Simulation summary

transition-state theory on rev-vdW-DF2//r2SCAN+rVV10 run on dried a-SiO2 substrate with strained Si exposed at the surface and free OH at 1.4 groups/nm², reaction MoCl5 → MoCl4* + Cl* at a full inhibitor layer of aniline (bound by aniline → C6H6N* + H*; 1.4 per nm²), 1.45 nm² cell, gas at 10 Pa (remark: not checked against measurements; one patch of a glass that a learned potential made; the product can fall back, so it assumes a further step that takes 1 s; the slab has a lower form; with estimated vibrations) finished: log10(net TOF / s⁻¹) at 250 °C, without competing reactions = -7.9, log10(net TOF / s⁻¹) at 400 °C, without competing reactions = -9.1, log10(net TOF / s⁻¹) at 550 °C, without competing reactions = -9.9
transition-state theory on optB88-vdW//r2SCAN+rVV10 run on amorphous Al2O3 with 7.2 OH/nm², reaction O-H* + WF6 → O-WF5* + HF at a full inhibitor layer of acetic acid (bound by AcOH + OH* → C2H3O2* + H2O; 5.4 per nm²), less one molecule per cell,, 1.11 nm² cell, gas at 10 Pa (remark: not checked against measurements; one patch of a glass that a learned potential made; the reference layer relaxed to a lower form; the slab has a lower form; with estimated vibrations) finished: log10(net TOF / s⁻¹) at 250 °C, without competing reactions = -11.5, log10(net TOF / s⁻¹) at 400 °C, without competing reactions = -9.1, log10(net TOF / s⁻¹) at 550 °C, without competing reactions = -7.6